First-principles data

According to HSE06, RaSn2O5 [C2/c] has a total magnetic moment per atom of 0.00 μB per atom.
At the r²SCAN+rVV10 level, PdTeS [P3m1] shows a mass per unit volume of 7.23 g cm⁻³, a decomposition energy ΔEd (compound minus competing phases) of 54 meV atom⁻¹, an atomization energy per atom of 3.63 eV/atom and a total DOS at the Fermi energy of 0.38 per eV per atom.
According to HSE06, YAlBr6 [P-1] has a computed smallest direct band-gap energy Eg,dir of 3.96 eV.
At the r2SCAN level, CoGaB [Cmmm] shows a ΔEf of -0.12 eV/atom.
At the r²SCAN+U+rVV10 level, CuNi2(PO4)2 [P2_1/c] shows a total magnetic moment per atom of 0.23 μB per atom.
According to r2SCAN, SrY2Ge4O12(001) [P4/nbm] has a surface energy per unit area of 1.23 J m⁻².
According to a learned potential, on slabs that it relaxed and DFT didn't, InAlSe3 [P6_1] has an area-weighted surface energy of the Wulff shape (MLIP-relaxed slabs, no DFT relaxation) of 0.57 J m⁻², an area fraction of the dominant facet family in the Wulff shape (MLIP-relaxed slabs, no DFT relaxation) of 32 %, a flatness of the Wulff polyhedron based on surface slabs relaxed only with a machine-learned force field of 1, an elongation of the equilibrium crystal shape from slabs relaxed with a machine-learned potential rather than DFT of 1.27 and an equilibrium morphology sphericity (slabs optimised by ML potential, not by DFT) of 0.96.
According to r2SCAN, IrSb [P63/mmc] has a surface energy for the energetically favored orientation and termination of 0.85 J m⁻² and a Φ (lowest-energy face, lowest-energy termination) of 4.66 eV.
According to r²SCAN+rVV10, the (210) surface of Cd4Se3S [Pmn21] has a surface energy per unit area of 0.45 J m⁻².
At the r2SCAN level, Zr12Au4C9Bi6 [P1] shows a volume per atom of 19.3 Å³/atom.
According to PBEsol, NpZr2C2N [P4/nmm] has a compression modulus of 212 GPa.
According to HSEsol, Ga4SnSb2Te [I-42m] has a computed smallest direct band-gap energy Eg,dir of 0.81 eV, a mass per unit volume of 5.59 g cm⁻³ and a decomposition energy ΔEd (compound minus competing phases) of 19 meV atom⁻¹.